Computed values

* MgO, Cu_{Mg} defect, charge +1, spin 1, about Oh symmetry, nucleus: Mg with 6 O at 2.08 to 2.11 Å, 2.98 Å from the atom with the most spin, mean of 12 alike: PBEsol on HSE06 geometries (remark: the isotropic part lacks core polarization) ²⁵Mg isotropic hyperfine coupling constant 0.47 MHz, anisotropic ²⁵Mg hyperfine coupling constant b (A∥ = a + 2b) -0.11 MHz